Calculated properties

## gaseous GaCl3(thf), name: trichloro(tetrahydrofuran)gallium
G0W0@ωB97X-D3(BJ)//ωB97X-D3(BJ) results
remark: not checked against measurements
binding energy of the occupied level numbered 20 from the HOMO, degenerate sets counted once: 25.1 eV
binding energy of the occupied level numbered 21 from the HOMO, degenerate sets counted once: 26.2 eV
binding energy of the occupied level numbered 22 from the HOMO, degenerate sets counted once: 27.1 eV
binding energy of the occupied level numbered 23 from the HOMO, degenerate sets counted once: 27.2 eV
binding energy of the occupied level numbered 24 from the HOMO, degenerate sets counted once: 33.6 eV

## gaseous ZnEtPh, name: ethyl(phenyl)zinc
G0W0@ωB97X-D3(BJ)//ωB97X-D3(BJ) results
remark: not checked against measurements
binding energy of the occupied level numbered 20 from the HOMO, degenerate sets counted once: 26.0 eV

## gaseous Mg(OH)(acac), name: (acetylacetonato)(hydroxo)magnesium
G0W0@ωB97X-D3(BJ)//ωB97X-D3(BJ) results
remark: not checked against measurements
binding energy of the occupied level numbered 20 from the HOMO, degenerate sets counted once: 25.0 eV
binding energy of the occupied level numbered 21 from the HOMO, degenerate sets counted once: 28.5 eV
binding energy of the occupied level numbered 22 from the HOMO, degenerate sets counted once: 31.8 eV

## gaseous InMe2(NEt2), name: (diethylamido)dimethylindium
G0W0@ωB97X-D3(BJ)//ωB97X-D3(BJ) results
remark: not checked against measurements
binding energy of the occupied level numbered 20 from the HOMO, degenerate sets counted once: 26.9 eV